We ran a mean-field microkinetic model on RPBE//rev-vdW-DF2 (worse than guessing on published processes) on thermal-mode ALD Ir on Ir(111) (precursor: IrF₆, co-reactant: H₂O) (doses: 10 Pa for 2 s then 100 Pa for 10 s, with 5 s purges) (remark: this model missed its lab check; etching; that may be false, as this functional puts deposition too far uphill; etching may be this functional's error) and found that its net growth per cycle of iridium at a deposition temperature of 400 °C is -3.3 atoms/nm².
We ran PBE0-D3(BJ)//ωB97X-D3(BJ) on the reaction InH(OH₂)(g) + e⁻ → InH⁻(g) + H₂O⁺(g) + e⁻ (remark: not checked against measurements) and found that its thermochemical threshold Eth(0 K) is 12.31 eV.
We ran ωB97M-V//ωB97X-D3(BJ) on the gas-phase reaction HfCl4 + C6H5OH → Hf(OC6H5)Cl3 + HCl (second reactant: a molecular model of a phenolic hydroxyl; surface modeled: an oxidised carbon mask, or a resist) (remark: not checked against measurements) and found that its enthalpic barrier at 298 K from infinitely separated reactants along the singlet reaction path is 6.8 kJ/mol.
When the reaction dmap* + NH3* → Hdmap* + NH2* on Cu(111) (Hdmap: 1-dimethylamino-2-propanol, dmap: 1-dimethylamino-2-propoxide) is calculated with harmonic transition-state theory on RPBE//rev-vdW-DF2, the log10 of the site-normalized forward rate constant in s⁻¹ at unit coverages, 200 °C is 3.7, the log10 of the site-normalized forward rate constant in s⁻¹ at unit coverages, 300 °C is 5.1, the log10 of the site-normalized forward rate constant in s⁻¹ at unit coverages, 400 °C is 6.1 and the log10 kb (s⁻¹ per site, unit coverages) at 300 °C is 10.0.
We ran LAK on r²SCAN geometries on a Ga atom (neighbours O at 1.83, 1.84 and 1.87 Å; H at 1.57 Å; nearest metal Ga at 2.87 Å; 1.57 Å from the defect) at interstitial H (charge -1; as H on metal; nearest metals Ga at 1.6 Å, Ga at 1.9 Å, Ga at 2.8 Å, Ga at 2.9 Å and Ga at 2.9 Å) in amorphous-phase Ga₂O₃ (remark: such values missed their lab check; a learned potential made the glass; usually not the lowest form at this charge) and found that its ⁷¹Ga C_Q is 14.7 MHz and its quadrupolar asymmetry parameter ηQ is 0.27.
We ran HSE06+rVV10 on r²SCAN+rVV10 geometries on one Ga atom on free-standing monolayer h-BN with a 21.8° tilt boundary of pentagons and heptagons, with B-B bonds (where it lands from above, in a periodic sheet of 96 atoms) (remark: the cell has a second, opposite boundary) and found that its HOMO energy referenced to vacuum at the atom-bearing face is -3.96 eV and its lowest unoccupied eigenvalue aligned to the electrostatic vacuum potential on the atom's side is -2.54 eV.
We ran HSE06 ΔSCF on r²SCAN+rVV10 geometries on a surface Hf atom (bonded to 6 O, and to O of the adsorbate; 3.1 Å below the adsorbate-free surface's top heavy atom) beside intact adsorbed MoO2Cl2 on amorphous HfO₂ with 6.7 OH groups/nm² (coverage 0.84 × 10¹⁴ cm⁻²) (remark: its lab check passed, but had no case like this; one small patch, and a learned potential made the glass; its calibration, in a metal, may not carry over; less sure for a transition metal in a compound) and found that its EB(Hf 4f7/2) (adsorbate-free surface E_vac = 0, calibrated to one experimental line) is 21.11 eV.
When a Pt atom (bonded to 4 P) of gaseous tetrakis(trifluorophosphine)platinum (Pt(PF3)4) (free molecule) is calculated with HSE06 ΔSCF on r²SCAN+rVV10 geometries (remark: its lab check passed, but lacked some of these elements; its calibration, in a metal, may not carry over; less sure for a transition metal in a compound), the Pt 4f7/2 core ionization energy (vacuum-level reference, calibrated using one measured peak) is 80.48 eV.
When the Cr–Zr pair (neutral atoms, isolated) (different orbitals for different spins, lowest state found) is calculated with scalar-relativistic r²SCAN, the net number of unpaired electrons at 0.8 Å is 0.00, the net number of unpaired electrons at 0.9 Å is 0.00, the net number of unpaired electrons at 1 Å is 0.00, the net number of unpaired electrons at 1.1 Å is 0.00, the net number of unpaired electrons at 1.2 Å is 0.00 and the net number of unpaired electrons at 1.3 Å is 0.00.
We ran r2SCAN on a Ga atom (bonded to 4 O; 2.83 Å from the defect) at interstitial H (charge +1; as a hydroxyl; nearest metals Ga at 2.4 Å, Zn at 2.5 Å, In at 2.7 Å, Ga at 2.8 Å and In at 3.1 Å) in amorphous InGaZnO4 (remark: not checked against measurements; a learned potential made the glass; without the cell's charged background, about 0.2 eV higher per unit of positive charge; with the core hole its sign may differ) and found that its Ga 1s binding energy shift without final-state effects, relative to the Ga average in the defect-free film is 0.02 eV and its Ga 1s BE shift (initial state only, same atom, defective minus pristine) is 0.20 eV.
We ran r²SCAN+rVV10 on monoclinic (P21/c) Hf0.5Zr0.5O2 with V on 12.5% of the cation sites and compensating vacancies on 3.12% of the cation sites (stress-free, one quasi-random Zr14Hf13V4O64 cell) and found that its ECN of O is 2.9 and its mean bond length at O sites is 2.051 angstrom.
We ran HSE06 ΔSCF on r²SCAN geometries on Te substituting for O (Te_O) in α-Al₂O₃ (charge 0, atom: O with 4 Al at 1.74 to 2.07 Å, 3.9 Å from the defect) (remark: such values missed their lab check) and found that its O 1s binding energy shift with respect to the pristine bulk is 0.55 eV.
We ran LAK on r²SCAN geometries on GaAs (F-43m) with Si replacing 1.56% of the As atoms (3.4×10²⁰ cm⁻³) (neutral dopants on a regular lattice, r2SCAN cell of the dopant-free crystal, SOC off) (remark: not checked against measurements) and found that its energy separation of the L valley from the lowest conduction band minimum in the undoped crystal is 0.271 eV and its change in L-valley energy upon doping, measured from the conduction band edge is -0.012 eV.
We ran r2SCAN on La,Ge-codoped m-ZrO₂ (P21/c), 6.25% La and 3.12% Ge per cation site, compensating V_O on 1.56% of O sites (fully relaxed, single Zr₂₉La₂GeO₆₃ SQS) (remark: not checked against measurements) and found that its ⟨ε∞⟩ is 4.75.
We ran transition-state theory on rev-vdW-DF2//r²SCAN+rVV10 on the reaction O-H* + SiH3Me → O-SiH2Me* + H2 (SiH3Me = methylsilane) on amorphous SiO₂ with 4.1 OH/nm² (1.45 nm² supercell, gas pressure 10 Pa) (remark: not checked against measurements; one patch of a glass that a learned potential made; the slab has a lower form) and found that its log10 k in s⁻¹ for the product desorption step at 250 °C is 12.2.
When CH₃NC(CH₃)NCH₂(a) → CH₃NC(CH₃)NCH(a) + H(a) on the Rh(111) facet is calculated with rev-vdW-DF2, the d(C–H) at the transition state for the bond being cleaved is 1.49 angstrom, the abs(ν_imag) at the TS, rigid slab is 774 1/cm, the Bader charge on the adsorbate in the transition state (net) is -0.31 e and the zero-point energy correction to the forward activation energy is -0.14 eV.
When Y adatom on free-standing monolayer 2H-WS₂ is calculated with HSE06 (remark: such values missed their lab check), the (+1/+2) CTL above the VBM is 0.50 eV, the (+1/+2) CTL below the CBM is 1.86 eV and the position of the +2/+1 defect transition level relative to E_vac is -5.61 eV.
We ran ωB97M-V//ωB97X-D3(BJ) on gaseous BrNO (name: nitrosyl bromide) and found that its nitrogen 2p content of the orbital containing the added electron in the fragmented negative ion is 62 %, its oxygen 2p content of the orbital containing the added electron in the fragmented negative ion is 37 % and its root-mean-square radius of the orbital occupied by the excess electron in the dissociated anion is 1.1 angstrom.
We ran r²SCAN on r²SCAN+rVV10 geometries on a C atom (in C4F6, which has no bond to the surface; bonded to F and 2 C; one of 2 alike) of reacted octafluorocyclobutane (split into C4F6 (with no bond to the surface) and 2 × F (on Si)) on bare Pnma-NiSi(010) (shortest cell edge along b) (coverage 0.89 × 10¹⁴ cm⁻²) (remark: the thin slab distorts; the surface is metastable, as it has a lower form; other products may be lower; a charge-transfer final state, so the main line may lie higher) and found that its Bader charge of C with the core hole (hole charge included) is -0.42 e and its adsorbate's uptake of Bader electrons in response to core ionisation (overstates the charge transfer) is 0.76.
We ran r2SCAN on amorphous gallium zinc oxide (Ga:Zn = 1:1 in atomic ratio) with interstitial chlorine (relative to ½Cl₂ with EF at the conduction band minimum, for a site whose q = -1 configuration is chloride, Cl bridging Zn at 2.32 Å and Ga at 2.63 Å) (remark: a learned potential made the glass; not checked against measurements; one site in one model) and found that its formation energy in charge state -1 is -1.42 eV.
When the gas-phase dissociative electron attachment e⁻ + MoCl2Br → MoCl2⁻ + Br is calculated with r²SCAN-D4//ωB97X-D3(BJ) (remark: not checked against measurements), the thermochemical threshold Eth(0 K) is 1.12 eV.
When substitutional N on the O site in amorphous In-Zn-O (In:Zn = 5:1) (threefold O site in the pristine host, with Zn at 1.93 Å and In at 2.10 and 2.14 Å) is calculated with HSE06 (relaxed in HSE06) (remark: a learned potential made the glass; not checked against measurements, and a related check on crystals missed; one site in one model), the correlation energy U is -0.25 eV.
We ran r2SCAN on Mg on Ag's site in Ag (Fm-3m) and found that its point-defect relaxation volume from a 216-site supercell calculation is 0.6 Å^3, its shortest defect–Ag distance is 2.90 angstrom and its Bader charge of the Mg defect atom is 1.57 e.
We ran transition-state theory on optB88-vdW//r²SCAN+rVV10 on bis(ethylcyclopentadienyl)ruthenium adsorbed on a full inhibitor layer of trimethoxy(propyl)silane (bound by Si(nPr)(OMe)3 + H* → SiC5H13O2* + CH4O; 2.3 per nm²) on hydroxylated m-ZrO₂(1̄11), bridging OH coverage 4.5 nm⁻² (1.33 nm² supercell, gas pressure 10 Pa) (remark: not checked against measurements; with estimated vibrations) and found that its base-10 logarithm of the equilibrium fractional coverage of the intact adsorbate at 250 °C, without reactions is -7.3.